dissociation of adsorbed cyclo[C(C(C)(CH2))CHCHC(CH2)CHCH] into cyclo[C(C(C)(CH))CHCHC(CH2)CHCH]* and H* on Ru(0001) / rev-vdW-DF2 (remark: not checked against measurements) / reaction energy for separately adsorbed reactants and products: 0.15 eV
reaction MoCp(CO)* → Mo(CO)* + (Cp)* on Mo(111) / RPBE//rev-vdW-DF2 (remark: this method puts whole depositions too far uphill) / reaction energy for separately adsorbed reactants and products: 0.10 eV